Computed values

Within r2SCAN, NaPt [R-3m] is found to have a bulk modulus of 103 GPa.